Simulation summary

Crystal  System  Method  Remark  Result
gas-phase reaction WF5I → WF5 + I  -  PBE0-D3(BJ)  -  W-I internuclear distance to the outgoing ligand in the undissociated reactant 2.632 Å; Σ(Wiberg-Mayer bond orders) to the leaving ligand 1.11; compliance-based force constant of the bond that breaks 191 N/m; atoms-in-molecules (AIM) charge on the leaving ligand in the reactant -0.28 e; electronic dissociation energy to unrelaxed fragments 312 kJ/mol
loss of one H atom from adsorbed CH3N to the Al/Ni-terminated NiAl(110) surface, leaving CH2N* and H*  -  optB88-vdW//rev-vdW-DF2  not checked against measurements  reaction energy relative to isolated adsorbed species, without coadsorbate interactions 0.46 eV
clean C54 TiSi2(001) surface  C atom (bonded to H and 2 C; 3.0 Å above the adsorbate-free surface's top heavy atom) of intact adsorbed pyridine, coverage 0.64 per nm²  PBEsol ΔSCF on r²SCAN+rVV10 geometries  not checked against measurements; the thin slab distorts; the surface is metastable, as it has a lower form  core-level C 1s binding-energy shift (relative to C bonded to H and 2 C in gaseous pyridine, 1.39 and 1.39 Å from its heavy neighbours, after adding the adsorbate-free surface's work function) -2.87 eV
interstitial C at the interfaces of SiO2 with both polar surfaces of 4H-SiC  0.9 Å into the amorphous SiO2 from interface 1, the Si face, (0001), of 4H-SiC against SiO2, bonded to 1 C + 1 O + 1 Si at charge +2, bonded to 1 C + 2 Si at charge -2  HSE06  one site in one model; the defect moves or rebonds away from this site; this method missed its lab check  Fermi level above the 4H-SiC VBM at which charge states +2 and +1 have equal formation energy 0.99 eV; +2/+1 defect level measured down from the conduction-band bottom of 4H-SiC 2.15 eV; thermodynamic charge-state transition energy (+2/+1) measured from the valence band top of amorphous SiO2 3.21 eV; conduction band minimum of amorphous SiO2 minus the (+2/+1) charge transition level 4.27 eV; Fermi level above the 4H-SiC VBM at which charge states +1 and 0 have equal formation energy 1.61 eV; +1/0 defect level measured down from the conduction-band bottom of 4H-SiC 1.52 eV
amorphous Si3N4, surface groups: 4.3 NH2/nm² + 4.3 NH/nm²  reaction [CHO2]* + Mo(CO)6 → [CHO2]Mo(CO)5* + CO at a full inhibitor layer of HCOOH (bound by HCOOH + NH2* → CHO2* + NH3; 4.3 per nm²), less one molecule per cell,, 1.16 nm² cell  rev-vdW-DF2//r²SCAN+rVV10  not checked against measurements; its edge-sharing tetrahedra may be unusually reactive; one patch of a glass that a learned potential made; the slab has a lower form  E_TS − E(separated reactants) 0.74 eV; surface reaction barrier starting from the adsorbed state 1.28 eV; E(adsorbed products) − E(separated reactants) 0.14 eV; energy of the separated products relative to the separated reactants 0.36 eV
Si vacancy close to the Si(001)/SiO2 interface in model no. 3  3.3 Å into the Si from interface 2, at a site bonded to 4 Si, Fermi level at the VBM of Si, against Si  HISS  one site in one model; a nearby site is lower; a lower state of another sort isn't counted; includes a wider rearrangement of the stack; the defect moves or rebonds away from this site; not checked against measurements  formation energy for a defect charge of 0 3.85 eV
gas-phase ion-pair formation e⁻ + ZrMe(OMe) → Zr(OMe)⁺ + CH3⁻ + e⁻  -  ωB97M-V//ωB97X-D3(BJ)  not checked against measurements; a ground state's spin is unsure  thermochemical onset at 0 K 8.71 eV
monoclinic hafnium(IV) oxide  Si–C complex (SiHf–CO), charge +1, spin 1/2, on the O site with 4 Hf at a mean 2.20 Å, about C1 symmetry, nucleus: O with 3 Hf at 2.06 to 2.16 Å, 2.85 Å from the atom with the most spin  r²SCAN on HSE06 geometries  this charge is never the stable one  C_Q(¹⁷O) 0.98 MHz; Voronoi atomic spin population ρ 0.011 electrons
amorphous SiO2 with 4.1 OH per nm²  reaction O-H* + GaMe3 → O-GaMe2* + CH4 (first ligand exchange), 1.45 nm² cell  r²SCAN+rVV10  one patch of a glass that a learned potential made  Δμ_z per cell (z outward, surface after the step minus surface before, any gaseous product removed) 0.16 e Å
antipolar Pbca phase of HfO2 with 6.25% of the cations replaced by Y, another 6.25% by Sc and 3.12% of the O atoms removed for charge compensation  stress-free, one quasi-random Hf28Y2Sc2O62 cell  r²SCAN+rVV10  -  effective coordination number around O 3.4; mean interatomic distance from O to its bonded neighbors 2.128 Å
amorphous Ta2O5 with 4.7 OH per nm²  tetrakis(dimethylamido)hafnium adsorbed on a full inhibitor layer of ethanol (bound by EtOH + OH* → C2H5O* + H2O; 4.7 per nm²), less one molecule per cell,, 1.27 nm² cell  r²SCAN+rVV10  not checked against measurements; one patch of a glass that a learned potential made; the slab has a lower form  adsorption energy for molecular (undissociated) adsorption, negative if favourable -1.99 eV
Ge-Si bond breaking by HF2⁻(aq) in SiGe modeled as a Ge(SiH3)2F-SiH3 cluster  3 further explicit waters, etchant at 1 mol/L, direct path with no adduct  PBE0-D3(BJ)/SMD//B3LYP-D4  this method missed its lab check  G(reactant complex) − G(separated reactants) at 25 °C 21.1 kJ/mol; Gibbs energy of the transition state relative to the separated reactants (Ge-F forms, Si-F forms, Ge-Si breaks and H transfer, 25 °C) 154.3 kJ/mol; Gibbs free energy of the product complex relative to the separated reactants at 25 °C 13.2 kJ/mol